Compound  Symmetry  Theory  Density [g/cm³]  Energy above competing phases [meV/atom]  Cohesive energy [eV/atom]  States at Fermi level [per eV per atom]
Bi4Pd3Ce3  I-43d  r2SCAN  10.14  33  4.23  0.89